Computed values

With AM05, we obtain for boron on the carbon site (site 1 of 3) in C5Y4 (Pbam, No. 55) (1 out of 20) (remark: doubtful: the cells may differ in a second way, such as a distortion that only some of them made, so their differences needn't come from the stated change) an average DOS within approximately ±0.4 eV of the Fermi level of 0.362 states/eV per atom. Calculations on MnCo2Sn (Fm-3m) with TASK yield an average DOS within approximately ±0.4 eV of the Fermi level of 0.587 states/eV per atom, a near-EF spin polarization of -23.87 % and a maximum local spin moment of 3.670 Bohr magnetons. In the lab, it shows an ordered moment of 3.6 μB (L2_1, for Mn). Calculations on titanium on the nickel site in Cu3Au-type Ni3Sn (1 out of 24) with DFT-HSE06 yield an average DOS within approximately ±0.4 eV of the Fermi level of 0.375 states/eV per atom. Calculations on Al7Co4NiPt2 (Pm, No. 6) with DFT-r2SCAN yield an average DOS within approximately ±0.4 eV of the Fermi level of 0.275 states/eV per atom, a near-EF spin polarization of 26.34 %, a maximum local spin moment of 0.940 Bohr magnetons and a mixing energy relative to Pt2Ni5Al7 and Pt2Co5Al7 in the P2/m structure of -7.717 meV per atom. Calculations on gold on the tin site in L12 Pt3Sn (1 out of 8) with DFT-r2SCAN yield an average DOS within approximately ±0.4 eV of the Fermi level of 0.484 states/eV per atom. Calculations on Sc4Zn (I4/mmm, No. 139) with DFT-PBEsol yield an average DOS within approximately ±0.4 eV of the Fermi level of 1.448 states/eV per atom. With r2SCAN+SOC, we obtain for Ir3VY2 (R-3m, No. 166) an average DOS within approximately ±0.4 eV of the Fermi level of 0.568 states/eV per atom. With AM05, we obtain for a neutral hafnium vacancy defect in HfSiTi (P31m, No. 157) (27-atom host supercell) an average DOS within approximately ±0.4 eV of the Fermi level of 0.801 states/eV per atom. With rVV10, we obtain for Hf3PtSe8 (P-3m1, No. 164) (remark: doubtful: the result may have an error that comes from the set-up or the analysis) an average DOS within approximately ±0.4 eV of the Fermi level of 0.136 states/eV per atom. With DFT-PBEsol, we obtain for ordered Hf0.125Ti0.875N (Cmmm, No. 65) an average DOS within approximately ±0.4 eV of the Fermi level of 0.410 states/eV per atom. With DFT-HSE06, we obtain for Zr substituting for Ti (12-fold site) in Ti4Ga2AlGe5 (C2) (1 in 16) an average DOS within approximately ±0.4 eV of the Fermi level of 0.354 states/eV per atom. With DFT-PBEsol, we obtain for Cu3FeO6 (Cmmm, No. 65) (remark: not the ground state) an average DOS within approximately ±0.4 eV of the Fermi level of 0.604 states/eV per atom, a near-EF spin polarization of 6.13 % and a maximum local spin moment of 2.820 Bohr magnetons.